Calculated properties

r2SCAN+D3(BJ)-ATM gives WTiO4 (#187) (remark: doubtful) an electronic density of states near the Fermi level (within about 0.2 eV) of 0.142 states/eV per atom.
PBE predicts that TiCo2Al2 (#107) (uniaxial strain ε = -2% along [100]) has an electronic density of states near the Fermi level (within about 0.2 eV) of 0.694 states/eV per atom.